Simulation summary

DFT-LDA gives cesium sodium lithium antimonide (CsNaLiSb) [R3m] (remark: doubtful: the gap is so narrow that the bands may be inverted) a directionally averaged hole effective mass (harmonic mean) of 0.517 m_0.

rev-vdW-DF2 gives Ba<sub>2</sub>MgS<sub>2</sub>Cl<sub>2</sub> [I4/mmm] a directionally averaged hole effective mass (harmonic mean) of 0.772 m_0.

r²SCAN gives ZnIn<sub>3</sub>PTeSe<sub>3</sub> [P1] a directionally averaged hole effective mass (harmonic mean) of 0.260 m_0, a maximum phonon frequency at Γ (simulation cell) of 327.3 1/cm and a ΔE<sub>mix</sub> vs. P1 ZnIn<sub>3</sub>PTe<sub>4</sub> and P1 ZnIn<sub>3</sub>PSe<sub>4</sub> of 5.301 meV per atom.

mBJ predicts that Ba<sub>2</sub>In<sub>2</sub>O<sub>5</sub> (barium indate) [P4/mmm] has a directionally averaged hole effective mass (harmonic mean) of 0.909 m_0.

optB86b-vdW gives Sb<sub>2</sub>S<sub>2</sub>Se [R-3m] a directionally averaged hole effective mass (harmonic mean) of 0.381 m_0, a polycrystalline shear modulus in the Voigt-Reuss-Hill approximation of 23.19 GPa, a modulus of elasticity (Hill average) of 57.43 GPa, a C11 of 91.14 GPa and a C12 of 28.84 GPa.

GGA-PBEsol predicts that In<sub>8</sub>P<sub>7</sub>As [P3m1] has a directionally averaged hole effective mass (harmonic mean) of 0.137 m_0, a polycrystalline shear modulus in the Voigt-Reuss-Hill approximation of 30.97 GPa, a modulus of elasticity (Hill average) of 80.21 GPa, a C11 of 110.0 GPa and a C12 of 47.80 GPa.

r2SCAN+rVV10 predicts that magnesium cadmium zinc oxide (MgCdZnO<sub>3</sub>) [R3m] has a directionally averaged hole effective mass (harmonic mean) of 0.808 m_0.

r²SCAN predicts that Ca3Sn2PbSe6 [C2/m] (remark: doubtful: the gap is so narrow that the bands may be inverted) has a directionally averaged hole effective mass (harmonic mean) of 0.051 m_0.

r²SCAN gives scandium yttrium aluminum nitride (ScYAlN<sub>3</sub>) [P-3m1] a directionally averaged hole effective mass (harmonic mean) of 0.452 m_0.

MVS gives CuGa<sub>2</sub>AsSeS [C222<sub>1</sub>] a directionally averaged hole effective mass (harmonic mean) of 0.412 m_0.

r²SCAN predicts that LiSbAs2 [I-42d] has a directionally averaged hole effective mass (harmonic mean) of 0.236 m_0.

HSE predicts that BaSr<sub>5</sub>S<sub>2</sub>Se<sub>4</sub> [C2/m] has a directionally averaged hole effective mass (harmonic mean) of 0.535 m_0 and a ΔE<sub>mix</sub> vs. Immm Ba<sub>3</sub>SSe<sub>2</sub> and Immm Sr<sub>3</sub>SSe<sub>2</sub> of 8.509 meV per atom.

SG4 predicts that Rb2PoCl6 [I4/m] (remark: doubtful) has a directionally averaged hole effective mass (harmonic mean) of 3.807 m_0.

SCAN+rVV10 predicts that rubidium sodium sulfide (RbNaS) [P-6m2] has a directionally averaged hole effective mass (harmonic mean) of 0.901 m_0.

GGA-PBEsol predicts that Tl<sub>3</sub>TeCl [C2/m] has a directionally averaged hole effective mass (harmonic mean) of 0.701 m_0.

r2SCAN+D3(BJ) predicts that tin bismuth selenide (SnBiSe<sub>3</sub>) [R-3] (remark: doubtful: the gap is so narrow that the bands may be inverted) has a directionally averaged hole effective mass (harmonic mean) of 0.260 m_0.